At the r2SCAN level, Cu3IrO5 (space group P21) shows a density of 8.35 g/cm³, an energy above competing phases of 51 meV/atom, a cohesive energy of 4.45 eV/atom and a states at Fermi level of 0.19 per eV per atom. According to r2SCAN, Sc3PdH4 (space group P4/mmm) has a shear modulus of 54 GPa and a Young's modulus of 138 GPa. According to r²SCAN+rVV10, LaNbV₂Se₅ (space group Cmcm) has a density of 6.13 g/cm³, an energy above competing phases of 189 meV/atom and a cohesive energy of 5.07 eV/atom. At the the RPA on two polymorphs level, Li2FeF4 (space group Pbam) shows a correction by the RPA to the energy above the start of 0.0 meV per atom, an energy above the start by the RPA of 0.0 meV per atom and a lowering by the RPA of the energy above the start of 0.0 meV per atom. At the r2SCAN level, Cu₃ScO₃ (space group P2/c) (spin-restricted) shows a formation energy of -1.64 eV/atom. At the PBEsol level, the (120) surface of Ta4Ir5As5 (space group I-4) shows a surface energy of 1.92 J/m2. According to r²SCAN+rVV10, MgMnFeS₃ (space group P4/nmm) has a formation energy of -1.08 eV/atom. At the RPBE against the same structure relaxed again level, NiAs-type MgTe (space group P63/mmc) (compare: structure) shows an energy in RPBE above the lower structure in its try's report of 85 meV per atom. At the r²SCAN+U level, Na₂FeAlMo₂O₁₀ (space group P6̄m2) shows a density of 3.79 g/cm³ and an energy above competing phases of 86 meV/atom. At the r²SCAN+rVV10 level, SmAlSF₄ (space group P1̄) shows a density of 4.66 g/cm³ and an energy above competing phases of 132 meV/atom. According to PBEsol+DMFT at 600 K with a fixed double counting, paramagnetic, ThFe2GeC (space group Cmcm) (double counting: fixed, bands: pbesol, kelvin: 600) has a paramagnet's gap by DMFT of 0.0 eV, a mass enhancement by DMFT of 1.40, an electronic heat capacity coefficient γ by DMFT, per formula unit of 12.1 mJ/(mol K²), a paramagnet's largest lasting local moment along one axis by DMFT of 0.30 μB and a largest instantaneous local moment along one axis by DMFT of 1.80 μB. According to r2SCAN, Mg3RuO5 (space group C2/m) has a volume of 10.4 Å³/atom.